Calculated properties

Crystal, Case, Functional, Remark, Isotropic hyperfine parameter A_iso of ¹⁴N [MHz], Axial part b of the ¹⁴N hyperfine interaction (A∥ = a_iso + 2b) [MHz]
β-Si3N4, "complex formed by a vacant N site and the H interstitial, charge +1, spin 1/2, on the N site with 3 Si at a mean 1.73 Å, about Cs symmetry, nucleus: N with 3 Si at 1.69 to 1.74 Å, 3.16 Å from the atom with the most spin", r2SCAN on HSE06 geometries, this charge is never the stable one; in a test radical the isotropic part was over 25% off the all-electron value, 27.5, 4.13